{"compound": "Hf4TiCN4", "space_group": "I4/m", "system": "neutral C interstitial, 30-atom cell", "method": "HSEsol", "mean density of states in a window of roughly ±0.4 eV centred on E_F [states/eV per atom]": 0.275}
{"compound": "Si5Sr3", "space_group": "P31m, #157", "system": "Sn dopant on a Si site (8-fold site), on 1 of 15 sublattice sites", "method": "r2SCAN+D3(BJ)-ATM", "mean density of states in a window of roughly ±0.4 eV centred on E_F [states/eV per atom]": 0.291}
{"compound": "Ag2Pd3Sb", "space_group": "P2/m, #10", "method": "optB88-vdW", "mean density of states in a window of roughly ±0.4 eV centred on E_F [states/eV per atom]": 0.388}
{"compound": "Au3BiSr4", "space_group": "I4/mmm, #139", "system": "Ag dopant on an Au site (site 1 of 2), on 1 of 15 sublattice sites", "method": "optB88-vdW", "mean density of states in a window of roughly ±0.4 eV centred on E_F [states/eV per atom]": 0.500}